compound; symmetry; case; theory; remark; result
ordered Fe3Ga0.5Al0.5; P4/mmm; Pb_Al, 1 in 4; LDA; doubtful: it includes the strain energy of another functional's geometry; substitutional energy 2.61 eV
CdI2-type zirconium ditelluride; -; Ta_Zr, 1 in 9; r2SCAN+rVV10; doubtful: it includes the strain energy of another functional's geometry; substitutional energy 2.24 eV
Hg4Cd2SeS5; P1; -; r²SCAN; doubtful: the gap is so narrow that the bands may be inverted; conduction-band effective mass 0.03 m₀
CaSr3CdO5; Cm; -; SevenNet-l3i5 (machine-learned potential); -; B0 87 GPa